With r2SCAN molecular dynamics, we obtain for the recoil ejection of H from the surface of initially bare Si(100), with buckled dimers (p(2×2)), then modified (added H: 5.1 per nm²) (kick along the outward normal to the H atom, which has 1 H-Si bond to the surface and is outermost, 1.18 nm² cell at 0 K, one trajectory after a recoil of 3.707 eV) a sphere-integrated magnetic moment on the H after 2.13 fs of 0.00 μB, a sphere-integrated magnetic moment on the H after 4.93 fs of 0.00 μB, a sphere-integrated magnetic moment on the H after 9.1 fs of 0.32 μB and a sphere-integrated magnetic moment on the H after 15.05 fs of 0.36 μB.